DFT results

formula; method; result
Pnma TiB(001) on F-43m AlSb(110), fit 2; r2SCAN+rVV10; "shortest interatomic distance across the interface 2.13 Å; interface dipole -0.776 eV"
In(001)/YF₃(010) stack; r2SCAN+rVV10; "shortest interatomic distance across the interface 2.87 Å; interface dipole 0.166 eV"
Pt(100)/cubic C(100) stack; r2SCAN+rVV10; shortest interatomic distance across the interface 2.03 Å
Ru₄Si₃(001)/AlGaN₂(110) [wurtzite (10-10)] stack, fit 2; r2SCAN+rVV10; "shortest interatomic distance across the interface 1.82 Å; interface dipole 0.469 eV"
Pnnm CaCl2(100) on Cm B4C(010); r2SCAN+rVV10; "shortest interatomic distance across the interface 1.81 Å; interface dipole 1.23 eV"
YNbO₄(010)/cubic C(110) stack; r2SCAN+rVV10; shortest interatomic distance across the interface 1.45 Å
SiTe₂(0001)/GaS(0001) stack; r2SCAN+rVV10; "shortest interatomic distance across the interface 3.73 Å; interface dipole -0.0260 eV"
Cd(10-11)/CaO(100) stack; r2SCAN+rVV10; "shortest interatomic distance across the interface 2.37 Å; interface dipole 2.04 eV"
Fm-3m YB12(100) on 4H SiC(11-20); r2SCAN+rVV10; "shortest interatomic distance across the interface 1.58 Å; interface dipole -0.0948 eV"
Pt(111)/MoSe₂(0001) stack; r2SCAN+rVV10; "shortest interatomic distance across the interface 2.56 Å; interface dipole 0.972 eV"
In(101)/hexagonal MoS₂(0001) stack; r2SCAN+rVV10; "shortest interatomic distance across the interface 3.01 Å; interface dipole -0.754 eV"
V₃Si(100)/MgO(100) stack; r2SCAN+rVV10; "shortest interatomic distance across the interface 1.99 Å; interface dipole 1.57 eV"
TiSi₂(010) [Fddd]/Mg₂PN₃(100) stack; r2SCAN+rVV10; "shortest interatomic distance across the interface 1.83 Å; interface dipole 2.38 eV"
Nb₂B₃(010)/KTaO₃(110) stack; r2SCAN+rVV10; "shortest interatomic distance across the interface 1.94 Å; interface dipole -0.261 eV"
FeAl₃Si₂(100)/SnO₂(101) stack; r2SCAN+rVV10; "shortest interatomic distance across the interface 1.78 Å; interface dipole -1.04 eV"
P6/mmm YGa2(10-11) on Pnma SrSnO3(001); r2SCAN+rVV10; "shortest interatomic distance across the interface 1.90 Å; interface dipole -0.337 eV"
Co₂MnSi(110)/ZnF₂(100) stack; r2SCAN+rVV10; "shortest interatomic distance across the interface 1.86 Å; interface dipole -1.44 eV"
Bi(01-12)/AlN(10-10) stack; r2SCAN+rVV10; "shortest interatomic distance across the interface 2.61 Å; interface dipole -0.266 eV"
NbIr₃(100)/cubic ZnS(100) stack, fit 2; r2SCAN+rVV10; "shortest interatomic distance across the interface 2.40 Å; interface dipole -1.22 eV"
YB₆(110)/tetragonal GeO₂(110) stack; r2SCAN+rVV10; "shortest interatomic distance across the interface 1.47 Å; interface dipole -0.00780 eV"
NiSi₂(111)/BAs(111)A stack, fit 3; r2SCAN+rVV10; "shortest interatomic distance across the interface 2.04 Å; interface dipole -0.416 eV"
TiN(100)/GaSb(110) stack, fit 2; r2SCAN+rVV10; "shortest interatomic distance across the interface 2.74 Å; interface dipole -1.84 eV"
Pm-3m TaIr3(100) on F-43m AlSb(100); r2SCAN+rVV10; "shortest interatomic distance across the interface 2.44 Å; interface dipole 0.551 eV"
Pt(110)/C-type Pr₂O₃(110) stack; r2SCAN+rVV10; "shortest interatomic distance across the interface 2.04 Å; interface dipole 2.96 eV"